Compound; Symmetry; Functional; Volume per atom [A^3/atom]
Ba3MgSe2S3; No. 193; r2SCAN+rVV10; 26.3